cubic Y2O3 [Ia-3], interstitial H next to interstitial H, charge 0, C1 symmetry, atom: the defect's H nearest to O, with 1 O and 3 Y as neighbours / r2SCAN (remark: the structure may be metastable in r2SCAN) / H...O separation to the closest acceptor toward which the O-H bond is directed 2 Å / D···A distance (O–H···O, nearest acceptor faced by the bond) 2.81 Å / O-H···O angle to the nearest acceptor that the O-H bond points toward 138 °
Cu2O [Pn-3m], vacancy of Cu next to interstitial H, charge 0, C3v symmetry, atom: the defect's H, with 1 O as neighbours / r2SCAN (remark: may depend on the cell's size and k-points) / H...O separation to the closest acceptor toward which the O-H bond is directed 1.57 Å / D···A distance (O–H···O, nearest acceptor faced by the bond) 2.6 Å / O-H···O angle to the nearest acceptor that the O-H bond points toward 180 °